DFT results

Crystal, Space group, Case, Functional, Mean C–O distance (defect C to 2 O neighbours) [angstrom], Mean Al–O distance (defect Al to 2 O neighbours) [angstrom]
monoclinic ZrO₂, P2₁/c, "C_O-Al_Zr associate, charge +3, at a 3-fold site of O, C1 symmetry", HSE06 at r2SCAN's lattice, 1.281, 1.841